Computed values

compound, symmetry, system, method, isotropic ¹³C hyperfine coupling a [MHz], axial ¹³C hyperfine coupling b (A∥ = a + 2b) [MHz], net spin on the atom (in its Voronoi cell) [electrons]
diamond (C), -, "Ge_C–N_C pair, charge 0, spin 1/2, about Cs symmetry, nucleus: C with 4 C at 1.49 to 1.55 Å, 1.49 Å from the atom with the most spin, mean of 2 alike", PBEsol on HSE06 geometries, -18.0, 1.14, 0.006
4H-CSi, P6_3mc, "Au_Si center, 4H polytype, charge 0, spin 3/2, on the hexagonal site of Si, about C3v symmetry, nucleus: C with 4 Si at 1.88 to 1.89 Å, 4.77 Å from the atom with the most spin, mean of 3 alike", PBEsol on HSE06 geometries, 4.53, 1.33, 0.038